Calculated properties

[PET-OMat-S (machine-learned potential)] CaCs2Te4Zn2 in C2/m, no. 12 (remark: without LO-TO splitting): highest Γ-point phonon frequency = 199 cm^-1
[DFT (r2SCAN)] Hg3MgS4 in Amm2 (remark: without LO-TO splitting): highest Γ-point phonon frequency = 331 cm^-1
[DFT (PBEsol)] MnNi2Ta in P4/mmm, no. 123 (remark: without LO-TO splitting): highest Γ-point phonon frequency = 270 cm^-1
[MACE-MPA-0 (machine-learned potential)] AlHgN3O6 in R3, no. 146 (remark: without LO-TO splitting): highest Γ-point phonon frequency = 1409 cm^-1
[rVV10] C2Cl4N3P in Cmcm, no. 63 (remark: without LO-TO splitting): highest Γ-point phonon frequency = 1475 cm^-1
[DFT (PBEsol)] HgRb2Se4Sn in I-42m, no. 121 (remark: without LO-TO splitting): highest Γ-point phonon frequency = 231 cm^-1
[rVV10] MgNi5 in Cmmm, no. 65 (remark: without LO-TO splitting): highest Γ-point phonon frequency = 340 cm^-1
[MACE-MPA-0 (machine-learned potential)] Sr2BiNbO6 in C2/m (remark: without LO-TO splitting): highest Γ-point phonon frequency = 687 cm^-1
[DFT (PBEsol)] IrPd8 in I4/mmm, no. 139 (remark: without LO-TO splitting): highest Γ-point phonon frequency = 209 cm^-1
[hybrid DFT (HSE06)] Ga2NbTa2 in P4/mbm, no. 127 (remark: without LO-TO splitting): highest Γ-point phonon frequency = 309 cm^-1
[DFT (PBEsol)] As2O6U in P-3m1, no. 164 (remark: without LO-TO splitting): highest Γ-point phonon frequency = 648 cm^-1
[DFT (PBEsol)] GaInNa2S4 in Amm2, no. 38 (remark: without LO-TO splitting): highest Γ-point phonon frequency = 339 cm^-1
[PET-OMat-S (machine-learned potential)] Mn2PtPdNi2 in P4/mmm (remark: without LO-TO splitting): highest Γ-point phonon frequency = 241 cm^-1
[PET-OMAD-S (machine-learned potential)] Li3Te4V in P-43m, no. 215 (remark: without LO-TO splitting): highest Γ-point phonon frequency = 371 cm^-1
[PET-MAD-S 1.6 (machine-learned potential)] CaGa3Zn in I-4m2, no. 119 (remark: without LO-TO splitting): highest Γ-point phonon frequency = 245 cm^-1
[PET-OMAD-S (machine-learned potential)] In4PdSc5 in P4/mmm, no. 123 (remark: without LO-TO splitting): highest Γ-point phonon frequency = 230 cm^-1